DFT results

crystal & case & theory & remark & sublimation enthalpy at 298 K [kJ/mol] \\
\hline
solid Hf(C6H10NO2)2(OtBu)2 (C6H10NO2 has SMILES CC([O-])=CC(=O)N(C)C) & hypothetical C2/c molecular crystal with 2 formula units in the primitive cell, packing taken from the Ti analog & r2SCAN-D4//rev-vdW-DF2 & the same calculation in rev-vdW-DF2 missed its lab check on differences between like compounds & 137.1 \\